Computed values

Calculations on trigonal Se8 Sn1 Ta2 V1 (P3m1, trigonal) (-3% uniaxial strain along [11-20]) with optB86b-vdW+SOC yield a calculated band gap of 0.00 eV.
Calculations on Co3Pt3Cu (Cm) with HISS yield a calculated band gap of 0.00 eV.